free-standing Hf0.5Zr0.5O2 slab (parent phase: polar orthorhombic Pca21, orientation: (111), cation layers: 2), polarization along the c axis, alternating Hf/Zr layers, per 45 Å² surface cell: 4 adsorbed H2O per side, 1 H⁺ moved from the positive to the negative side; r²SCAN+rVV10 (remark: not checked against measurements); surface stress f_xx (x along the 7.14 Å cell edge, tensile > 0): 0.78 N/m; surface shear stress magnitude along the 7.14 Å cell vector: 0.01 N/m